DFT results

Crystal & Space group & Method & Pt–P nearest-neighbor distance [angstrom] & Rh–P nearest-neighbor distance [angstrom] & La–P nearest-neighbor distance [angstrom] \\
\hline
LaRhPtP2 & P4/nmm & r²SCAN & 2.41 & 2.47 & 3.21 \\